First-principles data

the reaction CH3NC(CH3)(O)NCH3* → CH3NC(CH3)O* + CH3N* on Ru(10-11); harmonic transition-state theory on rev-vdW-DF2 (remark: this method missed its lab check on barriers); log10 of the forward rate constant in s⁻¹ (200 °C) 8.7; log10 of the forward rate constant in s⁻¹ (300 °C) 9.6; log10 of the forward rate constant in s⁻¹ (400 °C) 10.2; log10 of the backward rate constant in s⁻¹ (300 °C, per site at unit coverages) -4.1
CHCHCCH* dissociation into C2H2* and CHC* on Mo(110); harmonic transition-state theory on r2SCAN+rVV10//rev-vdW-DF2 (remark: the same calculation in rev-vdW-DF2 missed its lab check on barriers); log10 of the forward rate constant in s⁻¹ (200 °C) 9.0; log10 of the forward rate constant in s⁻¹ (300 °C) 9.7; log10 of the forward rate constant in s⁻¹ (400 °C) 10.2; log10 of the backward rate constant in s⁻¹ (300 °C, per site at unit coverages) -0.2